Simulation summary

formula & space group & system & method & substitution energy [eV] \\
\hline
In7Te10 & R32 & substitutional copper on the indium site (site 3 of 3), 1 of 14 replaced & r²SCAN & 1.29 \\
Si3Y5 & P6_3/mcm & substitutional palladium on the silicon site, 1 of 12 replaced & PBEsol & 0.70 \\